First-principles data

crystal & symmetry & method & energy relative to the Pmma ordering [meV/atom] \\
\hline
ordered Si$_{0.5}$Ge$_{0.5}$ & #8 & GFN1-xTB (tight binding) & 2.946 \\
ordered Sn$_{0.5}$Si$_{0.5}$ & #24 & PBE & -28.42 \\